Simulation summary

* BiSbSeTe2, sheet, +0.5% biaxial strain in its plane: PBEsol energy relative to the unstrained cell 0.379 meV/atom, mean in-plane stress, positive in tension 0.398 N/m
* zinc-blende cadmium sulfide (space group F$\bar{4}$3m): HSE06 theoretical band gap 2.21 eV [experiment: band gap = 2.4 eV (sphalerite)]